Calculated properties

PBE0-D3(BJ)//ωB97X-D3(BJ) gives the gas-phase dissociative electron attachment e⁻ + HfCp2(OH) → HfCp2⁻ + OH (remark: not checked against measurements) a thermochemical reaction threshold ΔE(0 K) of 5.04 eV.
B2GP-PLYP-D3(BJ)//ωB97X-D3(BJ) gives the gas-phase dissociative ionization e⁻ + EtCpH → C7H9⁺ (SMILES C[CH]C1=CC=CC1) + H + 2 e⁻ (parent molecule: 1-ethylcyclopentadiene) (remark: this method's mean absolute error is over its lab check's limit) a thermochemical reaction threshold ΔE(0 K) of 9.73 eV.